formula	space group	functional	result
Au$_2$TiMg	P6$_3$/mmc, no. 194	r2SCAN	density of states N(E) averaged over approximately E$_F$ ± 0.2 eV 0.534 states/eV per atom
B2 PdLu	-	LDA	density of states N(E) averaged over approximately E$_F$ ± 0.2 eV 0.525 states/eV per atom; average Fermi velocity 8.087 10⁵ m/s